Calculated properties

* anhydrite (CaSO4) (space group Cmcm), C on O's site, site 8f at 0 0.2 0.58: r2SCAN with HSE06 band edges trap level Et − Ev (2+/+) 1.53 eV, trap depth Ec − Et (2+/+) 6.56 eV, trap level Et − Ev (+/0) 3.00 eV, trap depth Ec − Et (+/0) 5.09 eV, trap level Et − Ev (-/2-) 5.73 eV, trap depth Ec − Et (-/2-) 2.36 eV
* L12 TiAl3 (space group Pm-3m), dilute Cu solute: DFT (r2SCAN) (remark: it replaces Al; with a chemical potential of -0.22 eV for the replaced atom) solution energy E_sol (elemental solute reference) -0.69 eV
* Ga2Al4O9 (space group P-3c1), neutral O vacancy, site 12g at 0.03 0.37 0.92, O-rich: DFT (r2SCAN) E_f (unrelaxed) 6.86 eV, net moment change 0.0 Bohr magnetons
* HfO2 (space group Pca2_1), pair made of hafnium-site silicon and hafnium-site lanthanum (Si_Hf–La_Hf): PBE0 (remark: the host may rearrange around La_Hf–Si_Hf(+1)) binding energy of the complex for (La_Hf-Si_Hf)[+] formed from La_Hf[0] + Si_Hf[+] (positive means attraction) 0.69 eV
* HfZrO4 (space group Pc), Al on Zr's site next to Ta on Hf's site, an ordered alloy: DFT (r2SCAN) (remark: some electrons of Al_Zr–Ta_Hf(-3) may be the host's own; some electrons of Al_Zr–Ta_Hf(-4) may be the host's own) trap level Et − Ev (3-/4-) 4.42 eV
* CaIn (space group Pm-3m), (100) surface, ending in half a plane of Ca over In: DFT (r2SCAN) average surface stress (fxx + fyy)/2 (positive in tension) 0.6 N/m
* K5BiO (space group Immm): r2SCAN+rVV10 first-neighbor distance r(K–O) 2.48 Å, first-neighbor distance r(K–Bi) 3.82 Å
* Y2FeCrO6 (space group P2_1/c), (1 0 -1) surface plane, outermost layer 2 O, subsurface O: r2SCAN+U surface energy per unit area 1.64 J m-2
* Rh2O3(II)-type Ga2O3, gallium-site aluminum (Al_Ga): r2SCAN with HSE06 band edges free-to-bound emission linewidth at 300 K (electron capture in charge state +1) 0.77 eV
* AlCl3 (space group C2/m), (110) surface, ending in Cl over Cl and Al: r2SCAN+rVV10 energy of occupied surface states above the valence band maximum 0.66 eV, average surface stress (fxx + fyy)/2 (positive in tension) -0.3 N/m
* SmRh2B2C (space group I4/mmm), (0 0 1) surface plane, outermost layer SmC, subsurface B: DFT (r2SCAN) work function φ 3.40 eV
* RhP3 (space group Im-3), (100) surface, ending in half a plane of P over P and Rh: DFT (r2SCAN) work function φ 5.37 eV
* CrPO4 (space group Imma), neutral P vacancy, site 8g at 0.25 0.57 0.25, P-rich: r2SCAN+U E_f (unrelaxed) 13.98 eV, net moment change 3 Bohr magnetons
* SeS (space group Fddd), (1 3 3) surface plane, outermost layer SeS, subsurface SeS and SeS: r2SCAN+rVV10 outward relaxation of surface S atoms relative to the slab center -1.50 Å, outward relaxation of surface Se atoms relative to the slab center 0.22 Å
* Lu1.25Gd0.75O3 (space group Ia-3), random substitutional alloy: DFT (r2SCAN) mixing enthalpy 9.0 meV/atom, alloy interaction parameter 0.096 eV per shared site, crystal density 8.77 g cm⁻³, excess volume over the linear Vegard interpolation between end members 0.0 %
* UO2(SeO3) (space group P2_1/m), (1 0 -1) surface plane, outermost layer Se (out of O2Se), subsurface 2 O, 2 O (out of O2Se) and O: r2SCAN+rVV10 outward relaxation of surface Se atoms relative to the slab center -0.16 Å